Relaxed structures from a DFT study of these cases:
- a 2-atom Ti cluster on β-Si3N4(10-10) with 4.5 NH2 and 4.5 NH per nm²
- a single Ti adatom on β-Si3N4(10-10) with 4.5 NH2 and 4.5 NH per nm²
- a 3-atom Ti cluster on β-Si3N4(10-10) with 4.5 NH2 and 4.5 NH per nm²
- a 4-atom Ti cluster on β-Si3N4(10-10) with 4.5 NH2 and 4.5 NH per nm²
- a 5-atom Ti cluster on β-Si3N4(10-10) with 4.5 NH2 and 4.5 NH per nm²
- a 6-atom Ti cluster on β-Si3N4(10-10) with 4.5 NH2 and 4.5 NH per nm²

They can include metastable forms and reference structures, such as a clean host or a free molecule. Learned potentials proposed many of the starting structures, and made any amorphous part.

A slab (H30N54Si36Ti2, net moment 2 μB), relaxed in rev-vdW-DF2 with the first 48 atoms held:
122
Lattice="11.5584 0 0 -1.5723 11.451 0 0 0 27.6" pbc="T T F"
H 10.956 0.417 2
H 8.768 2.326 2
H 6.58 4.234 2
H 4.391 6.142 2
H 2.203 8.051 2
H 0.014 9.96 2
H 4.838 0.961 3.159
H 2.649 2.87 3.159
H 0.461 4.778 3.159
H 9.831 6.686 3.159
H 7.642 8.595 3.159
H 5.454 10.504 3.159
Si 10.872 0.317 3.477
Si 8.683 2.225 3.477
Si 6.495 4.134 3.477
Si 4.306 6.042 3.477
Si 2.118 7.951 3.477
Si -0.071 9.859 3.477
N 5.232 0.477 3.956
N 9.247 0.663 3.975
N 3.044 2.386 3.956
N 7.058 2.571 3.975
N 0.855 4.294 3.956
N 4.87 4.48 3.975
N 10.225 6.203 3.956
N 2.681 6.388 3.975
N 8.037 8.111 3.956
N 0.493 8.297 3.975
N 5.848 10.02 3.956
N 9.863 10.205 3.975
N 0.355 1.511 4.179
N 9.725 3.42 4.179
N 7.536 5.328 4.179
N 5.348 7.237 4.179
N 3.159 9.145 4.179
N 0.971 11.054 4.179
Si 1.998 1.186 4.629
Si -0.19 3.095 4.629
Si 9.18 5.004 4.629
Si 6.991 6.912 4.629
Si 4.803 8.82 4.629
Si 2.614 10.729 4.629
Si 6.138 1.516 4.997
Si 3.95 3.425 4.997
Si 1.761 5.333 4.997
Si -0.427 7.242 4.997
Si 8.943 9.15 4.997
Si 6.754 11.059 4.997
N 0.692 6.328 5.94
N 7.857 10.132 5.949
N 7.251 0.599 5.96
N 5.065 2.509 5.96
N 2.873 4.409 5.95
N 10.075 8.24 5.951
N 2.108 1.265 6.372
N -0.063 3.192 6.379
N 9.327 5.131 6.381
N 7.099 7.001 6.37
N 4.912 8.903 6.365
N 2.718 10.808 6.369
Si 3.244 0.365 7.336
Si 1.06 2.269 7.343
Si 10.432 4.194 7.345
Si 8.239 6.103 7.336
Si 6.044 8.004 7.336
Si 3.859 9.904 7.328
Si 7.389 0.758 7.696
Si 5.209 2.662 7.695
Si 3.034 4.559 7.676
Si 0.867 6.474 7.653
Si 10.2 8.432 7.679
Si 7.995 10.309 7.674
N 2.492 6.145 8.109
N 9.65 10.014 8.082
N 9.032 0.435 8.166
N 6.846 2.342 8.176
N 4.663 4.247 8.168
N 0.295 8.037 8.166
N 4.142 1.459 8.318
N 1.954 3.376 8.331
N 9.171 7.193 8.331
N 6.981 9.074 8.306
N 4.767 10.99 8.309
N 9.553 3.167 8.431
N 7.36 5.084 8.433
N -0.191 5.277 8.374
N 2.977 8.874 8.425
N 0.194 1.262 8.477
N 5.171 6.997 8.463
N 0.785 10.796 8.451
Si 10.101 1.585 8.923
Si 7.919 3.501 8.925
Si 5.727 5.406 8.926
Si 3.522 7.292 8.901
Si 1.35 9.227 8.923
Si -0.86 11.106 8.907
H 0.379 4.677 8.991
H 2.237 2.986 9.232
H 8.658 7.537 9.174
H 4.307 1.157 9.279
H 6.902 8.986 9.322
H 4.822 10.77 9.303
Ti -0.893 6.89 10.066
N 10.033 1.282 10.628
N 7.869 3.211 10.629
N 5.667 5.102 10.629
N 3.301 6.954 10.578
N -1.046 10.686 10.616
N 1.314 9.265 10.694
H 2.385 6.62 10.915
H 9.558 10.97 10.898
H 9.104 1.49 11.013
H 6.947 3.428 11.023
H 4.741 5.259 11.033
H 1.533 10.215 11.047
H 2.015 8.625 11.08
H 10.715 1.817 11.174
H 8.569 3.741 11.16
H 6.359 5.622 11.177
H -0.421 11.218 11.238
H 3.863 7.378 11.314
Ti -0.652 8.417 11.364

A slab (H30N54Si36Ti2, net moment 6 μB), relaxed in PBEsol with the first 48 atoms held:
122
Lattice="11.5584 0 0 -1.5723 11.451 0 0 0 27.6" pbc="T T F"
H 10.956 0.417 2
H 8.768 2.326 2
H 6.58 4.234 2
H 4.391 6.142 2
H 2.203 8.051 2
H 0.014 9.96 2
H 4.838 0.961 3.159
H 2.649 2.87 3.159
H 0.461 4.778 3.159
H 9.831 6.686 3.159
H 7.642 8.595 3.159
H 5.454 10.504 3.159
Si 10.872 0.317 3.477
Si 8.683 2.225 3.477
Si 6.495 4.134 3.477
Si 4.306 6.042 3.477
Si 2.118 7.951 3.477
Si -0.071 9.859 3.477
N 5.232 0.477 3.956
N 9.247 0.663 3.975
N 3.044 2.386 3.956
N 7.058 2.571 3.975
N 0.855 4.294 3.956
N 4.87 4.48 3.975
N 10.225 6.203 3.956
N 2.681 6.388 3.975
N 8.037 8.111 3.956
N 0.493 8.297 3.975
N 5.848 10.02 3.956
N 9.863 10.205 3.975
N 0.355 1.511 4.179
N 9.725 3.42 4.179
N 7.536 5.328 4.179
N 5.348 7.237 4.179
N 3.159 9.145 4.179
N 0.971 11.054 4.179
Si 1.998 1.186 4.629
Si -0.19 3.095 4.629
Si 9.18 5.004 4.629
Si 6.991 6.912 4.629
Si 4.803 8.82 4.629
Si 2.614 10.729 4.629
Si 6.138 1.516 4.997
Si 3.95 3.425 4.997
Si 1.761 5.333 4.997
Si -0.427 7.242 4.997
Si 8.943 9.15 4.997
Si 6.754 11.059 4.997
N 5.071 2.516 5.939
N 2.888 4.422 5.945
N 7.25 0.593 5.953
N 0.691 6.32 5.956
N 10.059 8.229 5.959
N 7.868 10.14 5.96
N 2.146 1.328 6.37
N -0.072 3.21 6.369
N 9.279 5.095 6.364
N 7.088 6.986 6.36
N 4.91 8.897 6.36
N 2.742 10.832 6.36
Si 3.217 0.339 7.308
Si 1.037 2.264 7.322
Si 10.399 4.179 7.325
Si 8.209 6.075 7.328
Si 6.025 7.971 7.324
Si 3.844 9.884 7.318
Si 7.382 0.722 7.683
Si 5.211 2.644 7.653
Si 3.006 4.589 7.664
Si 0.824 6.47 7.689
Si 10.175 8.365 7.698
Si 7.987 10.271 7.699
N 6.826 2.305 8.128
N 9.001 0.398 8.191
N 4.615 4.184 8.167
N 2.464 6.144 8.16
N 0.249 8.021 8.189
N 9.616 9.935 8.194
N 4.163 1.41 8.346
N -0.179 5.199 8.331
N 9.154 7.122 8.31
N 6.924 9.063 8.301
N 0.746 10.749 8.334
N 4.711 10.999 8.324
N 0.128 1.225 8.351
N 9.507 3.159 8.412
N 1.936 3.374 8.369
N 7.324 5.055 8.433
N 5.148 6.936 8.407
N 2.947 8.864 8.379
H 1.173 3.949 8.804
H 4.801 0.769 8.87
Si 10.078 1.575 8.9
Si 7.868 3.463 8.894
Si 5.68 5.367 8.912
Si 3.529 7.323 8.941
Si 1.326 9.2 8.891
Si -0.857 11.116 8.895
H -0.641 5.459 9.204
H 4.947 10.631 9.248
H 8.874 7.194 9.287
H 6.87 8.923 9.309
Ti 3.137 2.423 9.984
N 10.09 1.336 10.605
N 7.735 3.076 10.569
N 5.441 5.132 10.588
N 3.541 7.316 10.639
N 1.285 9.008 10.599
N -0.879 10.87 10.598
H 6.788 2.828 10.883
H 4.936 4.284 10.914
H 9.206 1.649 11.026
H 4.028 6.509 11.044
H 0.365 9.298 10.965
H 9.757 11.099 10.992
H 1.398 0.012 11.078
H 10.88 1.78 11.085
H 2.646 7.542 11.084
H 1.99 9.579 11.08
H 8.165 3.699 11.254
H 6.113 5.457 11.279
Ti 3.466 1.929 12.354

A slab (H30N54Si36Ti2, net moment 6 μB), relaxed in rev-vdW-DF2 with the first 48 atoms held:
122
Lattice="11.5584 0 0 -1.5723 11.451 0 0 0 27.6" pbc="T T F"
H 10.956 0.417 2
H 8.768 2.326 2
H 6.58 4.234 2
H 4.391 6.142 2
H 2.203 8.051 2
H 0.014 9.96 2
H 4.838 0.961 3.159
H 2.649 2.87 3.159
H 0.461 4.778 3.159
H 9.831 6.686 3.159
H 7.642 8.595 3.159
H 5.454 10.504 3.159
Si 10.872 0.317 3.477
Si 8.683 2.225 3.477
Si 6.495 4.134 3.477
Si 4.306 6.042 3.477
Si 2.118 7.951 3.477
Si -0.071 9.859 3.477
N 5.232 0.477 3.956
N 9.247 0.663 3.975
N 3.044 2.386 3.956
N 7.058 2.571 3.975
N 0.855 4.294 3.956
N 4.87 4.48 3.975
N 10.225 6.203 3.956
N 2.681 6.388 3.975
N 8.037 8.111 3.956
N 0.493 8.297 3.975
N 5.848 10.02 3.956
N 9.863 10.205 3.975
N 0.355 1.511 4.179
N 9.725 3.42 4.179
N 7.536 5.328 4.179
N 5.348 7.237 4.179
N 3.159 9.145 4.179
N 0.971 11.054 4.179
Si 1.998 1.186 4.629
Si -0.19 3.095 4.629
Si 9.18 5.004 4.629
Si 6.991 6.912 4.629
Si 4.803 8.82 4.629
Si 2.614 10.729 4.629
Si 6.138 1.516 4.997
Si 3.95 3.425 4.997
Si 1.761 5.333 4.997
Si -0.427 7.242 4.997
Si 8.943 9.15 4.997
Si 6.754 11.059 4.997
N 5.067 2.512 5.946
N 7.248 0.592 5.958
N 2.886 4.42 5.952
N 0.691 6.32 5.961
N 10.058 8.227 5.96
N 7.867 10.139 5.962
N 2.139 1.319 6.375
N -0.074 3.204 6.373
N 9.28 5.093 6.366
N 7.09 6.988 6.363
N 4.906 8.896 6.363
N 2.735 10.827 6.365
Si 3.218 0.338 7.316
Si 1.035 2.262 7.328
Si 10.4 4.179 7.334
Si 8.213 6.078 7.331
Si 6.025 7.974 7.331
Si 3.844 9.884 7.328
Si 7.383 0.727 7.692
Si 5.211 2.65 7.664
Si 3.014 4.594 7.675
Si 0.826 6.476 7.698
Si 10.179 8.37 7.7
Si 7.988 10.276 7.703
N 6.827 2.312 8.142
N 9.01 0.408 8.191
N 4.625 4.196 8.176
N 2.467 6.148 8.174
N 0.257 8.037 8.183
N 9.623 9.945 8.18
N -0.186 5.211 8.335
N 9.154 7.13 8.314
N 6.929 9.065 8.308
N 4.721 10.996 8.323
N 0.141 1.231 8.383
N 4.14 1.431 8.357
N 9.514 3.161 8.428
N 1.955 3.357 8.382
N 7.333 5.057 8.438
N 5.15 6.941 8.418
N 2.951 8.87 8.403
N 0.756 10.765 8.375
Si 10.083 1.577 8.92
Si 7.875 3.466 8.91
H 1.216 3.897 8.879
Si 5.694 5.375 8.922
Si 1.33 9.203 8.912
Si -0.861 11.109 8.911
H 4.726 0.825 8.961
Si 3.535 7.326 8.963
H -0.611 5.431 9.238
H 8.893 7.188 9.298
H 6.838 8.959 9.319
H 4.871 10.698 9.289
Ti 3.137 2.414 10.078
N 10.089 1.32 10.627
N 7.751 3.087 10.587
N 5.496 5.147 10.611
N 1.287 8.966 10.617
N -0.899 10.828 10.612
N 3.568 7.3 10.665
H 6.823 2.829 10.942
H 4.992 4.307 10.946
H 0.365 9.196 11.005
H 9.737 11.023 11.015
H 9.207 1.591 11.067
H 10.875 1.75 11.123
H 4.122 6.539 11.068
H 2.685 7.474 11.146
H 1.984 9.52 11.127
H -0.2 11.389 11.123
H 8.234 3.67 11.272
H 6.241 5.406 11.255
Ti 4.029 1.568 12.266

A slab (H30N54Si36Ti3, net moment 6 μB), relaxed in r2SCAN+rVV10 with the first 48 atoms held:
123
Lattice="11.5584 0 0 -1.5723 11.451 0 0 0 27.6" pbc="T T F"
H 10.956 0.417 2
H 8.768 2.326 2
H 6.58 4.234 2
H 4.391 6.142 2
H 2.203 8.051 2
H 0.014 9.96 2
H 4.838 0.961 3.159
H 2.649 2.87 3.159
H 0.461 4.778 3.159
H 9.831 6.686 3.159
H 7.642 8.595 3.159
H 5.454 10.504 3.159
Si 10.872 0.317 3.477
Si 8.683 2.225 3.477
Si 6.495 4.134 3.477
Si 4.306 6.042 3.477
Si 2.118 7.951 3.477
Si -0.071 9.859 3.477
N 5.232 0.477 3.956
N 9.247 0.663 3.975
N 3.044 2.386 3.956
N 7.058 2.571 3.975
N 0.855 4.294 3.956
N 4.87 4.48 3.975
N 10.225 6.203 3.956
N 2.681 6.388 3.975
N 8.037 8.111 3.956
N 0.493 8.297 3.975
N 5.848 10.02 3.956
N 9.863 10.205 3.975
N 0.355 1.511 4.179
N 9.725 3.42 4.179
N 7.536 5.328 4.179
N 5.348 7.237 4.179
N 3.159 9.145 4.179
N 0.971 11.054 4.179
Si 1.998 1.186 4.629
Si -0.19 3.095 4.629
Si 9.18 5.004 4.629
Si 6.991 6.912 4.629
Si 4.803 8.82 4.629
Si 2.614 10.729 4.629
Si 6.138 1.516 4.997
Si 3.95 3.425 4.997
Si 1.761 5.333 4.997
Si -0.427 7.242 4.997
Si 8.943 9.15 4.997
Si 6.754 11.059 4.997
N 7.25 0.593 5.947
N 5.063 2.504 5.95
N 2.873 4.415 5.948
N 0.684 6.317 5.942
N 10.058 8.236 5.936
N 7.88 10.144 5.945
N 2.106 1.268 6.359
N -0.077 3.178 6.358
N 9.304 5.1 6.36
N 7.135 7.038 6.366
N 4.906 8.91 6.356
N 2.725 10.813 6.352
Si 3.24 0.354 7.306
Si 1.055 2.275 7.311
Si 10.421 4.172 7.312
Si 8.228 6.081 7.311
Si 6.022 7.983 7.305
Si 3.841 9.898 7.315
Si 10.211 8.373 7.647
Si 7.369 0.741 7.672
Si 5.189 2.65 7.68
Si 3.009 4.563 7.677
Si 0.825 6.454 7.664
Si 7.997 10.295 7.666
N 9.018 0.415 8.119
N 4.638 4.226 8.144
N 0.271 8.034 8.1
N 9.647 9.947 8.135
N 6.827 2.313 8.161
N 2.451 6.141 8.153
N 4.147 1.429 8.283
N 1.95 3.358 8.286
N -0.249 5.268 8.291
N 9.152 7.168 8.33
N 6.954 9.06 8.313
N 4.784 10.955 8.284
N 0.16 1.248 8.402
N 9.533 3.145 8.392
N 7.334 5.049 8.355
N 5.138 6.954 8.362
N 2.954 8.88 8.402
N 0.778 10.764 8.372
Si 10.075 1.567 8.847
Si -0.843 11.129 8.838
Si 7.894 3.486 8.872
Si 5.709 5.385 8.878
Si 3.523 7.299 8.888
Si 1.317 9.18 8.854
H 9.663 6.614 9.025
H 6.383 9.45 9.079
H -0.071 4.964 9.239
H 4.199 1.218 9.269
H 2.085 3.088 9.25
H 4.673 10.889 9.289
Ti 8.128 8.283 10.103
N 1.101 8.865 10.521
N 9.931 1.277 10.576
N 7.869 3.238 10.575
N 5.682 5.092 10.563
N 3.526 7.045 10.579
N -0.92 11.083 10.593
H 9.012 1.65 10.859
H 0.264 8.403 10.872
H 1.001 0.502 10.995
H 6.937 3.401 10.95
H 4.769 5.264 10.972
H -0.342 10.331 10.962
H 10.6 1.83 11.113
H 8.478 3.888 11.072
H 6.36 5.679 11.064
H 2.655 7.228 11.056
H 4.302 7.473 11.079
H 1.661 9.271 11.255
Ti 8.612 10.534 11.396
Ti 8.063 8.398 12.361

A slab (H30N54Si36Ti3, net moment 4 μB), relaxed in r2SCAN+rVV10 with the first 48 atoms held:
123
Lattice="11.5584 0 0 -1.5723 11.451 0 0 0 27.6" pbc="T T F"
H 10.956 0.417 2
H 8.768 2.326 2
H 6.58 4.234 2
H 4.391 6.142 2
H 2.203 8.051 2
H 0.014 9.96 2
H 4.838 0.961 3.159
H 2.649 2.87 3.159
H 0.461 4.778 3.159
H 9.831 6.686 3.159
H 7.642 8.595 3.159
H 5.454 10.504 3.159
Si 10.872 0.317 3.477
Si 8.683 2.225 3.477
Si 6.495 4.134 3.477
Si 4.306 6.042 3.477
Si 2.118 7.951 3.477
Si -0.071 9.859 3.477
N 5.232 0.477 3.956
N 9.247 0.663 3.975
N 3.044 2.386 3.956
N 7.058 2.571 3.975
N 0.855 4.294 3.956
N 4.87 4.48 3.975
N 10.225 6.203 3.956
N 2.681 6.388 3.975
N 8.037 8.111 3.956
N 0.493 8.297 3.975
N 5.848 10.02 3.956
N 9.863 10.205 3.975
N 0.355 1.511 4.179
N 9.725 3.42 4.179
N 7.536 5.328 4.179
N 5.348 7.237 4.179
N 3.159 9.145 4.179
N 0.971 11.054 4.179
Si 1.998 1.186 4.629
Si -0.19 3.095 4.629
Si 9.18 5.004 4.629
Si 6.991 6.912 4.629
Si 4.803 8.82 4.629
Si 2.614 10.729 4.629
Si 6.138 1.516 4.997
Si 3.95 3.425 4.997
Si 1.761 5.333 4.997
Si -0.427 7.242 4.997
Si 8.943 9.15 4.997
Si 6.754 11.059 4.997
N 7.245 0.59 5.943
N 2.874 4.415 5.949
N 0.683 6.315 5.94
N 10.059 8.238 5.933
N 7.884 10.145 5.947
N 5.063 2.504 5.95
N 2.102 1.268 6.358
N -0.08 3.178 6.358
N 9.302 5.099 6.361
N 7.135 7.04 6.367
N 4.908 8.914 6.359
N 2.72 10.813 6.354
Si 3.235 0.356 7.307
Si 1.051 2.272 7.311
Si 10.42 4.173 7.315
Si 8.231 6.086 7.315
Si 6.029 7.988 7.309
Si 3.842 9.903 7.315
Si 10.222 8.363 7.639
Si 7.369 0.751 7.664
Si 5.187 2.652 7.68
Si 3.008 4.561 7.678
Si 0.828 6.452 7.662
Si 7.996 10.312 7.668
N 9.017 0.435 8.095
N 0.282 8.035 8.087
N 6.825 2.319 8.158
N 4.639 4.229 8.152
N 2.454 6.14 8.15
N 9.64 9.922 8.164
N 4.147 1.429 8.281
N 1.95 3.354 8.285
N -0.247 5.27 8.289
N 9.154 7.173 8.324
N 6.953 9.078 8.315
N 4.787 10.963 8.283
N 0.155 1.241 8.399
N 9.537 3.15 8.403
N 7.336 5.05 8.357
N 5.141 6.962 8.365
N 2.958 8.887 8.406
N 0.77 10.767 8.376
Si 10.074 1.567 8.851
Si 7.896 3.487 8.872
Si 5.714 5.392 8.877
Si 3.523 7.302 8.882
Si 1.317 9.184 8.852
Si -0.85 11.128 8.856
H 9.63 6.638 9.057
H 6.37 9.469 9.064
H -0.097 4.989 9.25
H 4.14 1.267 9.278
H 2.042 3.116 9.263
H 4.619 10.948 9.28
Ti 8.346 8.565 10.026
N 1.096 8.86 10.515
N 9.936 1.256 10.578
N 7.865 3.226 10.574
N 5.691 5.114 10.565
N 3.511 7.041 10.575
N -0.911 11.119 10.613
H 0.227 8.435 10.842
H 9.015 1.621 10.864
H 0.981 0.556 11.005
H 6.937 3.392 10.955
H 4.787 5.298 10.983
H 2.628 7.224 11.032
H -0.322 10.385 10.997
H 10.601 1.807 11.125
H 8.49 3.851 11.08
H 6.391 5.669 11.062
H 4.267 7.482 11.09
H 1.631 9.284 11.258
Ti 8.679 10.556 11.459
Ti 8.646 8.112 12.247

A slab (H30N54Si36Ti3, net moment 4 μB), relaxed in r2SCAN+rVV10 with the first 48 atoms held:
123
Lattice="11.5584 0 0 -1.5723 11.451 0 0 0 27.6" pbc="T T F"
H 10.956 0.417 2
H 8.768 2.326 2
H 6.58 4.234 2
H 4.391 6.142 2
H 2.203 8.051 2
H 0.014 9.96 2
H 4.838 0.961 3.159
H 2.649 2.87 3.159
H 0.461 4.778 3.159
H 9.831 6.686 3.159
H 7.642 8.595 3.159
H 5.454 10.504 3.159
Si 10.872 0.317 3.477
Si 8.683 2.225 3.477
Si 6.495 4.134 3.477
Si 4.306 6.042 3.477
Si 2.118 7.951 3.477
Si -0.071 9.859 3.477
N 5.232 0.477 3.956
N 9.247 0.663 3.975
N 3.044 2.386 3.956
N 7.058 2.571 3.975
N 0.855 4.294 3.956
N 4.87 4.48 3.975
N 10.225 6.203 3.956
N 2.681 6.388 3.975
N 8.037 8.111 3.956
N 0.493 8.297 3.975
N 5.848 10.02 3.956
N 9.863 10.205 3.975
N 0.355 1.511 4.179
N 9.725 3.42 4.179
N 7.536 5.328 4.179
N 5.348 7.237 4.179
N 3.159 9.145 4.179
N 0.971 11.054 4.179
Si 1.998 1.186 4.629
Si -0.19 3.095 4.629
Si 9.18 5.004 4.629
Si 6.991 6.912 4.629
Si 4.803 8.82 4.629
Si 2.614 10.729 4.629
Si 6.138 1.516 4.997
Si 3.95 3.425 4.997
Si 1.761 5.333 4.997
Si -0.427 7.242 4.997
Si 8.943 9.15 4.997
Si 6.754 11.059 4.997
N 7.248 0.603 5.945
N 5.064 2.509 5.949
N 2.869 4.407 5.947
N 7.877 10.143 5.949
N 0.672 6.31 5.95
N 10.057 8.235 5.957
N -0.063 3.189 6.349
N 2.131 1.259 6.352
N 9.297 5.108 6.353
N 7.098 7.003 6.356
N 4.92 8.906 6.359
N 2.744 10.806 6.357
Si 3.237 0.317 7.298
Si 1.021 2.227 7.266
Si 10.401 4.155 7.283
Si 8.212 6.083 7.304
Si 6.039 7.996 7.319
Si 3.859 9.889 7.321
Si 7.418 0.732 7.675
Si 5.185 2.631 7.671
Si 2.967 4.528 7.677
Si 0.768 6.415 7.685
Si 10.172 8.354 7.688
Si 8.002 10.316 7.684
N 9.055 0.449 8.106
N 2.41 6.09 8.132
N 6.795 2.292 8.188
N 4.601 4.195 8.154
N 0.244 7.994 8.158
N 9.633 9.923 8.219
N 0.149 1.194 8.325
N 4.112 1.424 8.31
N 9.442 3.145 8.3
N 2.003 3.214 8.341
N -0.22 5.155 8.349
N 9.135 7.131 8.294
N 6.952 9.081 8.296
N 4.755 10.986 8.299
N 7.282 5.065 8.354
N 5.122 6.965 8.388
N 2.953 8.853 8.392
N 0.778 10.735 8.359
H 2.765 2.558 8.631
Si 7.848 3.504 8.809
Si -0.84 11.118 8.844
Si 5.656 5.382 8.851
Si 3.472 7.26 8.856
Si 1.307 9.165 8.855
H 4.495 0.971 9.133
Si 10.106 1.636 9.093
H 0.402 4.653 9.116
H 7.226 8.7 9.192
H 5.056 10.577 9.174
H 9.256 6.88 9.266
Ti 0.851 2.454 10.21
Ti 10.4 4.063 10.21
N 8.115 3.553 10.544
N 3.285 6.945 10.516
H 8.857 0.088 10.59
N 9.499 0.875 10.56
N 5.639 5.086 10.553
N 1.036 9.062 10.555
N -0.759 11.445 10.566
H 2.498 6.384 10.834
H 4.708 4.924 10.918
H 0.741 8.152 10.893
H 8.234 2.634 10.965
H 7.363 4.041 11.026
H -0.128 10.806 11.045
H 9.895 11.417 11.029
H 6.047 5.827 11.113
H 1.777 9.395 11.159
H 3.702 7.481 11.26
H 9.79 1.224 11.465
Ti 0.546 4.205 11.967

A slab (H30N54Si36Ti3, net moment 4 μB), relaxed in r2SCAN+rVV10 with the first 48 atoms held:
123
Lattice="11.5584 0 0 -1.5723 11.451 0 0 0 27.6" pbc="T T F"
H 10.956 0.417 2
H 8.768 2.326 2
H 6.58 4.234 2
H 4.391 6.142 2
H 2.203 8.051 2
H 0.014 9.96 2
H 4.838 0.961 3.159
H 2.649 2.87 3.159
H 0.461 4.778 3.159
H 9.831 6.686 3.159
H 7.642 8.595 3.159
H 5.454 10.504 3.159
Si 10.872 0.317 3.477
Si 8.683 2.225 3.477
Si 6.495 4.134 3.477
Si 4.306 6.042 3.477
Si 2.118 7.951 3.477
Si -0.071 9.859 3.477
N 5.232 0.477 3.956
N 9.247 0.663 3.975
N 3.044 2.386 3.956
N 7.058 2.571 3.975
N 0.855 4.294 3.956
N 4.87 4.48 3.975
N 10.225 6.203 3.956
N 2.681 6.388 3.975
N 8.037 8.111 3.956
N 0.493 8.297 3.975
N 5.848 10.02 3.956
N 9.863 10.205 3.975
N 0.355 1.511 4.179
N 9.725 3.42 4.179
N 7.536 5.328 4.179
N 5.348 7.237 4.179
N 3.159 9.145 4.179
N 0.971 11.054 4.179
Si 1.998 1.186 4.629
Si -0.19 3.095 4.629
Si 9.18 5.004 4.629
Si 6.991 6.912 4.629
Si 4.803 8.82 4.629
Si 2.614 10.729 4.629
Si 6.138 1.516 4.997
Si 3.95 3.425 4.997
Si 1.761 5.333 4.997
Si -0.427 7.242 4.997
Si 8.943 9.15 4.997
Si 6.754 11.059 4.997
N 7.254 0.596 5.947
N 5.075 2.503 5.917
N 2.867 4.412 5.917
N 0.681 6.316 5.94
N 10.062 8.234 5.944
N 7.872 10.14 5.952
N 2.153 1.336 6.379
N -0.077 3.202 6.368
N 9.275 5.095 6.356
N 7.075 6.986 6.356
N 4.897 8.882 6.37
N 2.741 10.845 6.373
Si 3.263 0.41 7.338
Si 1.068 2.31 7.332
Si 10.397 4.185 7.313
Si 8.188 6.066 7.317
Si 6.009 7.941 7.342
Si 3.852 9.896 7.317
Si 5.25 2.687 7.613
Si 3.028 4.61 7.616
Si 7.403 0.728 7.67
Si 0.807 6.467 7.655
Si 10.177 8.365 7.665
Si 7.998 10.259 7.679
N 4.65 4.242 8.016
N 6.864 2.306 8.133
N 2.449 6.172 8.094
N 0.258 8.037 8.141
N 9.033 0.389 8.159
N 9.643 9.939 8.17
N 2.019 3.376 8.336
N -0.207 5.236 8.285
N 9.14 7.15 8.268
N 6.939 9.054 8.286
N 4.754 10.99 8.305
N 0.149 1.273 8.382
N 4.209 1.483 8.361
N 9.504 3.175 8.409
N 7.319 5.067 8.405
N 2.951 8.889 8.415
N 0.773 10.809 8.38
N 5.136 6.946 8.46
Si 3.518 7.29 8.85
Si 1.306 9.224 8.83
H 4.788 0.882 8.949
Si 10.059 1.603 8.858
Si 7.846 3.524 8.862
Si -0.873 11.152 8.851
H 1.454 3.755 9.095
Si 5.701 5.374 9.197
H 8.908 7.183 9.249
H 5.032 10.602 9.196
H -0.487 5.32 9.253
H 7.009 8.82 9.267
Ti 3.977 3.428 9.977
N 1.138 8.963 10.541
N 9.82 1.494 10.571
N 7.742 3.414 10.649
N 3.363 7.133 10.618
N -1.114 11.066 10.56
H 7.606 6.291 10.671
N 6.603 6.198 10.797
H 10.146 0.598 10.921
H 8.025 2.466 10.919
H 2.526 7.667 10.903
H 0.332 8.445 10.857
H 8.49 3.994 11.038
H -0.997 10.162 10.991
H 0.959 0.307 11.108
H 10.345 2.199 11.084
H 4.149 7.601 11.071
H 6.261 7.068 11.189
H 1.355 9.713 11.184
Ti 5.84 4.306 11.419
Ti 3.391 5.134 11.522
